First-principles data

Formula, Symmetry, Case, Theory, Remark, Calculated energy gap at the surface [eV]
silver metagermanate, "P2₁2₁2₁, orthorhombic", "(001) slab, Ag termination above O", DFT-r2SCAN, -, 0.43
ZnAu₂F₈, "P2₁/c, monoclinic", "(011) slab, F termination above F, Au, F and F", DFT-r2SCAN, -, 1.22
LiYSiO₄, "P2₁/c, monoclinic", "(12-1) slab, O termination above O and 2 O", DFT-r2SCAN, -, 4.86
monoclinic cesium tin trichloride, "P2₁/c, monoclinic", "(010) slab, half a plane of Cs termination above SnCl", r2SCAN+rVV10, -, 3.17
Cs3Y2Br9, R-3c, "(11-20) surface, ending in 2 Br over 2 Cs", r2SCAN+rVV10, -, 4.35
RbScCr₂O₈, "P-3m1, trigonal", "(10-10) slab, O (out of CrO₂) termination above CrO (out of CrO₂) and 2 O", DFT-r2SCAN, -, 1.88
6H-ZnSe, P63mc, "(11-20) surface, ending in ZnSe over ZnSe", DFT-r2SCAN, -, 1.88
InAlO₃, "P6₃/mmc, hexagonal", "(10-12) slab, half a plane of O termination above AlO", DFT-r2SCAN, -, 1.40
double perovskite NaLa₂OsO₆, -, "(11-3) slab, O termination above 2 O", DFT-r2SCAN, -, 0.78
SrMo₃O₆(PO₄)₂, "P2₁/m, monoclinic", "(100) slab, Sr termination above O", r2SCAN+U, -, 1.39
AgVF₆, "P4₂/mcm, tetragonal", "(102) slab, F termination above F and F", DFT-r2SCAN, -, 1.33
NaGe₂VO₆, "C2/c, monoclinic", "(110) slab, GeO termination above O", r2SCAN+U, -, 0.92
CrGeSbO₆, "P4₂nm, tetragonal", "(100) slab, 3 O termination above CrGeSb", r2SCAN+U, -, 1.90
AgSn₂(PO₄)₃, "R-3c, rhombohedral", "(10-14) slab, O termination above O and Sn", DFT-r2SCAN, -, 1.66
K-phase YSiO₂N, "C2/c, monoclinic", "(110) slab, N termination above Si", DFT-r2SCAN, -, 3.42
BiCuF₆, "R-3, rhombohedral", "(01-12) slab, F termination above 2 F", DFT-r2SCAN, -, 0.67
clinopyroxene ZnSiO3, C2/c, "(110) surface, ending in O over Zn", DFT-r2SCAN, -, 3.49
triclinic bismuth niobate, -, "(010) slab, 2 O termination above Bi", DFT-r2SCAN, -, 3.05
La4Ti3O12, R-3, "(0001) surface, ending in La over 3 O", DFT-r2SCAN, -, 3.44
HP2-SiS2, P21/c, "(111) surface, ending in S over Si and 4 S", DFT-r2SCAN, -, 2.84
HfMoO4, C2/m, "(010) surface, ending in O over HfMoO2", r2SCAN+U, -, 1.20
TlTaS3, Pnma, "(100) surface, ending in Tl (out of TlS) over S, half a plane of S, Ta, TlS, S (out of TlS) and Ta", DFT-r2SCAN, -, 0.43
C₈H₄O₄Sn, "C2, monoclinic", "(001) slab, H termination above H and C", r2SCAN+rVV10, -, 2.63
La₃SbO₃, "C2/m, monoclinic", "(100) slab, O termination above La₂Sb", DFT-r2SCAN, -, 0.67
Ca₃NiMnO₆, "R-3c, rhombohedral", "(11-20) slab, 2 Ca termination above 2 O", r2SCAN+U, -, 2.43
NdNiB₅O₁₀, "P2₁/c, monoclinic", "(10-1) slab, O termination above B (out of BO), half a plane of O, O (out of BO) and O", r2SCAN+U, 4f levels left out, 2.56
La₄Cu₆MnS₁₀, "P-1, triclinic", "(01-1) slab, Cu termination above S", DFT-r2SCAN, -, 1.77
Cs3(HSeO4)(SeO4), P21/m, "(001) surface, ending in O over Cs", DFT-r2SCAN, -, 4.40
lithium indium tungstate, "C2/c, monoclinic", "(130) slab, O (out of LiO) termination above half a plane of O, half a plane of In₂W₂O₂, O, half a plane of O, O, O, Li (out of LiO) and WO", DFT-r2SCAN, -, 3.36
NaEuAsS₄, "Ama2, orthorhombic", "(120) slab, half a plane of S termination above half a plane of EuS₂, half a plane of S and As", DFT-r2SCAN, -, 0.00
BaYAgSe₂S, "Cmcm, orthorhombic", "(001) slab, half a plane of BaAgS termination above Se", r2SCAN+rVV10, -, 1.51
manganese chromate, "Cmcm, orthorhombic", "(112) slab, O termination above O, O and CrO", r2SCAN+U, -, 0.65